[r2SCAN+rVV10] Ba3PtSe (space group P3m1): formation enthalpy = -1.27 eV per atom